DFT results

Formula & System & Theory & Remark & Isotropic part of the zinc-67 hyperfine coupling [MHz] & Axial component (A∥ − A_iso)/2 of the ⁶⁷Zn hyperfine tensor [MHz] \\
\hline
ZnO & Zn-site vacancy (V_Zn), charge 0, spin 1, about Cs symmetry, nucleus: Zn with 4 O at 1.93 to 2.01 Å, 2.01 Å from the atom with the most spin, mean of 2 alike & r²SCAN on HSE06 geometries & the isotropic part lacks core polarization & -9.60 & 1.24 \\